Calculated properties

| Compound | Space group | Functional | ΔE(VB1–VB2) [eV] |
|---|---|---|---|
| monoclinic RaNi$_2$S$_4$ | P2$_1$/m | r²SCAN | 0.12 |
| cubic Ba$_2$YVO$_6$ | Fm$\bar{3}$m | r²SCAN | 0.00 |
| triclinic C$_{13}$H$_9$Cl$_2$NO$_3$S | P$\bar{1}$ | r²SCAN+rVV10 | 0.02 |
| monoclinic K$_3$Sc$_2$InO$_6$ | C2/m | r²SCAN | 0.00 |
| hexagonal Na$_3$Sr$_3$AlAs$_4$ | P6$_3$mc | r²SCAN+rVV10 | 0.14 |
| Pb2I3Br | P63mc | r²SCAN+rVV10 | 0.00 |
| trigonal CsLiPbCl$_6$ | P312 | r²SCAN+rVV10 | 0.00 |
| monoclinic C$_{14}$H$_{18}$Cl$_4$ | P2$_1$/c | r²SCAN+rVV10 | 0.00 |